When Rb2InBiI6 (rubidium indium bismuth iodide) [R3, #146] is calculated with DSH, the calculated Eg (direct) is 1.318 eV. We ran DFT (r2SCAN) on In4BiSb3 (indium bismuth antimonide) [P-43m, #215] and found that its highest zone-center phonon frequency of the computed cell is 169.6 cm^-1 and its mixing energy relative to InSb and InBi in the F-43m structure is 3.854 meV per atom.